DFT results

r2SCAN run on tetragonal ZrO2 in No. 137, tetragonal structure, in tension along [100], other stresses relaxed (remark: past the first instability in r2SCAN) finished: distance between the Zr-O neighbours that the load stretches most (at 2.5% tensile strain) = 2.439 Å, distance between the Zr-O neighbours that the load stretches most (at 5% tensile strain) = 2.487 Å, distance between the Zr-O neighbours that the load stretches most (at 7.5% tensile strain) = 2.545 Å, distance between the Zr-O neighbours that the load stretches most (at 10% tensile strain) = 2.611 Å, distance between the Zr-O neighbours that the load stretches most (at 12.5% tensile strain) = 2.694 Å, distance between the Zr-O neighbours that the load stretches most (at 15% tensile strain) = 2.801 Å